Pd8Ga2Te (space group C2/m) by DFT (r2SCAN) -> formation energy -0.4 eV per atom